DFT results

r2SCAN+rVV10 predicts that MoInO4(010) surface (Cmmm) (6.8 Å film) has a maximum spin magnetic moment on a single atom of 0.675 Bohr magnetons.